DFT results

* decomposition of adsorbed BC to B and C adatoms on the Ir(111) facet: harmonic transition-state theory on optB88-vdW//rev-vdW-DF2 (remark: the same calculation in rev-vdW-DF2 missed its lab check on barriers) log10 of the forward rate constant in s⁻¹ at 200 °C 3.0, log10 of the forward rate constant in s⁻¹ at 300 °C 4.8, log10 of the forward rate constant in s⁻¹ at 400 °C 6.0, log10 kb (s⁻¹ per site, unit coverages) at 300 °C 1.8
* scission of surface-bound Mo(CO)₅ into surface-bound Mo(CO)₄ and CO on Mo(110): harmonic transition-state theory on rev-vdW-DF2 (remark: this method missed its lab check on barriers; the barrier may be too low, as DFT didn't follow the whole path) log10 of the forward rate constant in s⁻¹ at 200 °C 10.2, log10 of the forward rate constant in s⁻¹ at 300 °C 10.6, log10 of the forward rate constant in s⁻¹ at 400 °C 10.9, log10 kb (s⁻¹ per site, unit coverages) at 300 °C 6.6